## bare monoclinic HfO2(-111), S atom (in CH3S; bonded to C, and to 2 Hf of the surface; accepting an H bond from O) of reacted MeSH (split into CH3S (on Hf) and H (on O)), coverage 0.76 per nm²
PBEsol ΔSCF on r2SCAN+rVV10 geometries results
remark: its lab check passed, but had no case like this; other products may be lower
binding energy E$_b$ of the sulfur 2p3/2 level with respect to the vacuum level of the surface without adsorbates (calibrated to one measured line): 166.92 eV